Computed values

compound	symmetry	functional	remark	energy of mixing from SnO2 and HfO2 in the Pbcn structure [meV/atom]
HfSnO4	Pnc2	TPSS	doubtful: it includes the strain energy of another functional's geometry	13.57